DFT results

r2SCAN meta-GGA gives GeO2 (space group Pbcn) a magnetic moment of 0.0 μB/atom.
r2SCAN meta-GGA gives Pd₈Ge (space group I4/mmm, #139) a mass per unit volume of 11.51 g cm⁻³, a decomposition energy (negative if stable) of 42 meV/atom, a crystal binding energy relative to isolated atoms of 4.24 eV atom⁻¹ and a DOS(EF) of 1.16 per eV per atom.
r2SCAN meta-GGA gives LiLa₂VO₆ (space group P1̄, #2) a mass per unit volume of 5.13 g cm⁻³, a decomposition energy (negative if stable) of -26 meV/atom and a crystal binding energy relative to isolated atoms of 6.36 eV atom⁻¹.
HSE06+D3 gives AgZnAuSiTe₄ (space group I4̄, #82) a V/N of 28 Å^3/atom.
HSE06 hybrid DFT gives LiBeN (space group P2₁/c, #14) a theoretical Eg (direct) of 4.02 eV.
HSE06 hybrid DFT predicts that Ba₂CePtO₆ (space group Fm3̄m, #225) has a highest Γ-point phonon frequency without LO–TO splitting (HSE06) of 761 cm⁻¹, a HSE06 integrated intensity of the strongest infrared band of 8449 km/mol per formula unit, a summed intensity of all IR-active modes per unit volume with the HSE06 hybrid functional of 77.36 km/mol per Å³, a fraction of the total IR intensity in the strongest line (HSE06) of 74 % and a frequency ω of the mode with the highest IR intensity at the HSE06 level of 544 cm⁻¹.
r2SCAN meta-GGA gives Ba₂Pd (space group P4₂/mnm, #136) a V/N of 45 Å^3/atom.
r2SCAN meta-GGA predicts that Sr₄Ag₂HgCd₃V₆O₂₄ (space group C2/c, #15) has a theoretical band gap of 2.4 eV.
Boltzmann equation in r2SCAN+rVV10 predicts that alpha-SnSe (space group Pnma, #62) has a Wigner coherence term as a fraction of the total lattice thermal conductivity at room temperature (r2SCAN, Boltzmann transport) of 4.09 %, a κ_lat along the lowest-conductivity axis (T = 300 K, BTE, r²SCAN) of 0.94 W m-1 K-1, a mean relative spectral width of the phonon modes at room temperature from Boltzmann transport theory at the r²SCAN level of 1.82 % and an average κL at room temperature (BTE, r2SCAN) of 1.75 W m-1 K-1. Experimentally, it has a thermal conductivity of 0.02 W/(cm K) (orthorhombic distorted rock salt, 300 K).
r2SCAN meta-GGA gives PbMnVO₅ (space group Pbam, #55) a V/N of 12 Å^3/atom.
r2SCAN meta-GGA predicts that LiIn₂Ga₄ (space group Fmmm, #69) has a bulk modulus of 49 GPa.
r2SCAN+U gives RbCuO (space group R-3c) a bulk modulus of 23 GPa.
r2SCAN meta-GGA gives Ti₆Sn₇O₂₆ (space group P4̄2₁m, #113) a mass per unit volume of 5.77 g cm⁻³, a decomposition energy (negative if stable) of 18 meV/atom and a crystal binding energy relative to isolated atoms of 5.72 eV atom⁻¹.
r2SCAN meta-GGA predicts that LiReC (space group F4̄3m, #216) has a mass per unit volume of 11.50 g cm⁻³, a decomposition energy (negative if stable) of 557 meV/atom, a crystal binding energy relative to isolated atoms of 5.10 eV atom⁻¹ and a DOS(EF) of 0.18 per eV per atom.
r2SCAN+rVV10 predicts that MgZnGe₂As₄ (space group C2, #5) has a V/N of 23 Å^3/atom.
r2SCAN meta-GGA gives Pb4MgS5 (space group I4/m) a shear modulus of 28 GPa and an E of 71 GPa.